First-principles data

ferroelectric orthorhombic O₂Zr, titanium in an interstitial position (Tiᵢ) by r²SCAN with HSE06 band edges (remark: further charges may be stable) → transition level above valence band (+4/+3) 2.79 eV, transition level below conduction band (+4/+3) 2.70 eV, transition level above valence band (+3/+2) 3.26 eV, transition level below conduction band (+3/+2) 2.23 eV, transition level above valence band (+2/+1) 3.95 eV, transition level below conduction band (+2/+1) 1.54 eV
Ba3Sb2S7 (C2/c), interstitial H by HSE06 → transition level above valence band (+1/-1) 1.36 eV, transition level below conduction band (+1/-1) 1.43 eV
Br₃CLiN₂Sr₂ (Fd-3m), vacant bromine site (Va_Br) by DD-RSH-CAM → transition level above valence band (+1/0) 5.02 eV, transition level below conduction band (+1/0) 1.69 eV, transition level above valence band (0/-1) 5.39 eV, transition level below conduction band (0/-1) 1.31 eV
Mg₃Se₂Te (Cc), fluorine at the selenium position (F_Se), Wyckoff site 4a, x = 0.39, y = 0.25, z = 0.63 by HSE06 → transition level above valence band (+1/0) 2.59 eV, transition level below conduction band (+1/0) 0.66 eV, transition level above valence band (0/-1) 2.63 eV, transition level below conduction band (0/-1) 0.62 eV
Ag₂GeS₂Te (Imm2), aluminum at the germanium position (Al_Ge) by HSE06 → transition level above valence band (0/-1) 0.03 eV, transition level below conduction band (0/-1) 0.95 eV
LaO₃Tm (Pnma), cerium at the lanthanum position (Ce_La) by HSE06 (remark: 4f levels left out) → transition level above valence band (+1/0) 2.41 eV, transition level below conduction band (+1/0) 4.04 eV, transition level above valence band (0/-1) 6.29 eV, transition level below conduction band (0/-1) 0.16 eV
CaGeO₃ (P-1), antimony at the germanium position (Sb_Ge), Wyckoff site 2i, x = 0.15, y = 0.91, z = 0.22 by HSE06 (remark: further charges may be stable) → transition level above valence band (+1/-1) 3.69 eV, transition level below conduction band (+1/-1) 1.53 eV
As₇Ga₈P (F-43m), manganese at the gallium position (Mn_Ga), at (0.13, 0.13, 0.13) on a 16e lattice site by r²SCAN with HSE06 band edges → transition level above valence band (0/-1) 0.27 eV, transition level below conduction band (0/-1) 1.22 eV
CSi (P6₃mc), hydrogen in an interstitial position (Hᵢ) by HSE06 → transition level above valence band (+1/-1) 1.82 eV, transition level below conduction band (+1/-1) 1.05 eV
Rb₂ScTbTe₄ (P2/m), zirconium at the terbium position (Zr_Tb) by HSE06 (remark: 4f levels left out) → transition level above valence band (+1/0) 1.20 eV, transition level below conduction band (+1/0) 0.51 eV
beta-O₂Sb, fluorine at the oxygen position (F_O), crystallographic site 8f, atomic coordinates (0.19, 0.45, 0.68) by DD-RSH-CAM → transition level above valence band (+1/-1) 3.41 eV, transition level below conduction band (+1/-1) 0.83 eV
Bi₂₅GaO₃₉ (P1), magnesium at the gallium position (Mg_Ga) by r²SCAN with HSE06 band edges (remark: further charges may be stable) → transition level above valence band (+2/-1) 0.65 eV, transition level below conduction band (+2/-1) 2.78 eV
B₂Ba₄N₄O (Cmce), carbon at the oxygen position (C_O) by HSE06 → transition level above valence band (+4/+3) 1.29 eV, transition level below conduction band (+4/+3) 2.72 eV, transition level above valence band (0/-1) 2.45 eV, transition level below conduction band (0/-1) 1.55 eV, transition level above valence band (-1/-2) 3.27 eV, transition level below conduction band (-1/-2) 0.74 eV
Cd₃MgS₄ (P-43m), erbium at the cadmium position (Er_Cd) by r²SCAN+rVV10 with HSE06 band edges (remark: 4f levels left out) → transition level above valence band (+1/0) 2.65 eV, transition level below conduction band (+1/0) 0.04 eV
delafossite CuScO2 (R-3m), C on O's site by r²SCAN with HSE06 band edges → transition level above valence band (+2/+1) 0.34 eV, transition level below conduction band (+2/+1) 3.26 eV, transition level above valence band (+1/0) 0.36 eV, transition level below conduction band (+1/0) 3.24 eV, transition level above valence band (0/-1) 1.74 eV, transition level below conduction band (0/-1) 1.86 eV
LiMo₄Nd₂O₁₆Tl (C2/c), lead at the thallium position (Pb_Tl) by r²SCAN with HSE06 band edges (remark: further charges may be stable; Its formation energy is below zero at every Fermi level, so either the crystal takes up this defect in bulk, or a competing phase that would limit it isn't listed; 4f levels left out) → transition level above valence band (+1/0) 2.59 eV, transition level below conduction band (+1/0) 1.22 eV
zircon-type O₄PY, vacant oxygen site (Va_O) by r²SCAN with HSE06 band edges (remark: further charges may be stable) → transition level above valence band (+2/0) 2.81 eV, transition level below conduction band (+2/0) 5.01 eV, transition level above valence band (0/-1) 6.86 eV, transition level below conduction band (0/-1) 0.96 eV
GaAlN2 (P3m1), N on Al's site by HSE06 → transition level above valence band (+2/+1) 0.65 eV, transition level below conduction band (+2/+1) 3.57 eV, transition level above valence band (+1/0) 1.86 eV, transition level below conduction band (+1/0) 2.36 eV
BaCuSeTe₂Y (Cmcm), nitrogen at the selenium position (N_Se) by HSE06 → transition level above valence band (0/-1) 0.03 eV, transition level below conduction band (0/-1) 1.24 eV
O₉S₂TlV (P2₁2₁2₁), titanium at the vanadium position (Ti_V) by r²SCAN with HSE06 band edges (remark: further charges may be stable) → transition level above valence band (+1/-1) 1.21 eV, transition level below conduction band (+1/-1) 1.51 eV
2H-MoS2 (P63/mmc), O on S's site next to a vacancy of Mo by HSE06 → transition level above valence band (0/-1) 0.19 eV, transition level below conduction band (0/-1) 1.24 eV, transition level above valence band (-1/-2) 0.77 eV, transition level below conduction band (-1/-2) 0.67 eV
kesterite Ag₂GeS₄Zn, antimony at the germanium position (Sb_Ge) by HSE06 → transition level above valence band (+1/0) 1.44 eV, transition level below conduction band (+1/0) 0.71 eV, transition level above valence band (0/-1) 1.70 eV, transition level below conduction band (0/-1) 0.46 eV
Hf2N2S (P-3m1), interstitial N by HSE06 → transition level above valence band (+1/0) 0.27 eV, transition level below conduction band (+1/0) 1.49 eV, transition level above valence band (0/-1) 0.35 eV, transition level below conduction band (0/-1) 1.41 eV, transition level above valence band (-1/-3) 1.75 eV, transition level below conduction band (-1/-3) 0.01 eV
CdCsSe₃Y (Cmcm), lithium at the cadmium position (Li_Cd) by r²SCAN+rVV10 with HSE06 band edges (remark: further charges may be stable) → transition level above valence band (0/-1) 0.52 eV, transition level below conduction band (0/-1) 2.61 eV